Task: estimate the HSEsol result for tetragonal IrRh6Pd in P4/mmm.
Answer: density of states within about 0.4 eV of the Fermi level 0.854 states/eV per atom

Task: estimate the r2SCAN meta-GGA result for substitutional carbon on the nitrogen site in tetragonal BaPdN in P42/mmc (on 1 of 8 sublattice sites).
Answer: density of states within about 0.4 eV of the Fermi level 0.407 states/eV per atom

Task: estimate the HISS result for the (110) surface of Sr2RuH6 in Fm-3m (5.3 Å film) (remark: doubtful: it includes the strain energy of another functional's geometry).
Answer: surface energy 0.72 J/m2

Q: What does OFR2 give for Ga substituting for Zn in LaPd4ZnAl2 in R-3m (1 in 4)?
A: The density of states within about 0.4 eV of the Fermi level is 0.453 states/eV per atom.

Task: estimate the HSE06 hybrid DFT result for F substituting for O (site 2 of 2) in LiLa2AuO2Te2 in P-4m2 (1 in 8) (remark: doubtful: it includes the strain energy of another functional's geometry).
Answer: substitution energy 0.88 eV

Task: estimate the PET-OMat-S (machine-learned potential) result for substitutional cadmium on the indium site (site 1 of 2) in monoclinic YScInN3 in C2 (on 1 of 6 sublattice sites).
Answer: substitution energy 0.99 eV

Task: estimate the mBEEF result for substitutional sulfur on the fluorine site (site 1 of 2) in tetragonal Ba2CdSe2F2 in P-4m2 (on 1 of 8 sublattice sites).
Answer: net spin moment of the cell 0.999 μB and largest spin moment on one atom 0.249 μB

Task: estimate the r²SCAN+rVV10 result for a neutral Co-on-Sc antisite in Sc2Co3Si in P63/mmc (36-atom cell, from the pure elements) (remark: doubtful: it includes the strain energy of another functional's geometry).
Answer: defect formation energy 0.90 eV

Task: estimate the TM result for the (100) surface of SrInP in P4/nmm (4.3 Å film).
Answer: calculated band gap 0.27 eV

Q: What does MACE-MPA-0 (machine-learned potential) give for tetragonal RhNi4Al5 in P4/mmm?
A: The bulk modulus is 177 GPa.

Q: What does DFT (PBEsol) give for orthorhombic ordered Cd0.2Zn0.8S (100) in Imm2 (film thickness 3.8 Å)?
A: The ionization energy is 6.07 eV.

Q: What does DFT (PBEsol) give for orthorhombic TiVO4 in C2221?
A: The density of states within about 0.4 eV of the Fermi level is 0.450 states/eV per atom, the spin polarisation near the Fermi level is 81.86 % and the largest spin moment on one atom is 0.776 μB.

Task: estimate the r2SCAN meta-GGA result for substitutional indium on the tin site in orthorhombic strontium orthostannate (Sr2SnO4) in Cmce (on 1 of 4 sublattice sites).
Answer: substitution energy 2.60 eV

Q: What does MACE-MPA-0 (machine-learned potential) give for substitutional gadolinium on the titanium site in antiferrodistortive strontium titanium oxide (on 1 of 8 sublattice sites)?
A: The substitution energy is 2.25 eV.

Q: What does r2SCAN meta-GGA give for a thin film exposing the (010) face of YPd6Zn5 (~12 Å thick ({110} of the parent tetragonal lattice), outermost Pd replaced by Pt)?
A: The work function is 4.74 eV.

Task: estimate the r2SCAN meta-GGA result for a neutral lanthanum-on-aluminum antisite defect (4-fold site) in tetragonal LaPd2Al2 in P4/nmm (30-atom supercell, referenced to the pure elements).
Answer: defect formation energy 1.27 eV

Q: What does HSE06 hybrid DFT give for Nb substituting for Cr in Cr3Si in Pm-3n (1 in 24)?
A: The density of states within about 0.4 eV of the Fermi level is 0.460 states/eV per atom.

Q: What does DFT (PBEsol) give for a neutral gallium-on-magnesium antisite defect in trigonal MgGa2SnO6 in P-3m1 (40-atom supercell, referenced to the pure elements)?
A: The defect formation energy is 1.46 eV.

Q: What does DFT-LDA give for a neutral indium-on-aluminum antisite defect in orthorhombic ordered In0.2Ga0.4Al0.4N in Imm2 (supercell size: 30 atoms)?
A: The calculated widest gap near the Fermi level is 1.694 eV and the calculated gap between filled and empty levels is 1.694 eV.

Q: What does r2SCAN meta-GGA give for orthorhombic Zr3HfTi2GeSi2 in Amm2?
A: The mean distance from Hf to its 12 nearest neighbours is 2.999 Å.

Q: What does CHGNet 0.3.0 (machine-learned potential) give for monoclinic SrMn2F6 in C2/m (remark: not the ground state; without LO-TO splitting)?
A: The top optical phonon is 370 cm-1.

Task: estimate the HSE06 hybrid DFT result for the (110) surface of NbN in I41md (7.1 Å film).
Answer: calculated band gap 0.52 eV
Measurements on bulk NbN (δ, cubic, Fm-3m) find a band gap of 0 eV (a metal, no gap).

Task: estimate the PET-OMat-S+D3(BJ) (machine-learned potential) result for Pb substituting for Sc in SrSc2O4 in Cmcm (1 in 12).
Answer: substitution energy 7.38 eV

Q: What does r2SCAN meta-GGA give for monoclinic Ba4PoI4 (110) in C2/m (film thickness 9.2 Å)?
A: The ionization energy is 2.58 eV.